Computed values

CH3CH2OH* → CH3CH2O* + H* on Cp-precovered Rh(111) (1.9 Cp/nm²), 1.57 nm² surface supercell by harmonic transition-state theory on optB88-vdW//rev-vdW-DF2 (remark: the same calculation in rev-vdW-DF2 missed its lab check on clean surfaces' barriers; any barrier to entering the layer is left out) => log10 of the reaction probability per collision from the gas (300 °C, if the layer doesn't block it) -2.2
amorphous gallium zinc oxide with an atomic Ga:Zn ratio of 1:1, Ga atom (bonded to 4 O; 2.79 Å from the defect) at an O vacancy (charge +2; the missing O was bonded to 1 Ga and 2 Zn; nearest metals Zn at 2.5 Å, Zn at 2.5 Å, Ga at 2.8 Å, Ga at 3.1 Å and Ga at 3.4 Å) by r2SCAN meta-GGA (remark: such values missed their lab check; a learned potential made the glass; includes a lasting rearrangement of the glass) => quadrupole coupling C_Q of ⁷¹Ga -19.3 MHz, field-gradient asymmetry η 0.76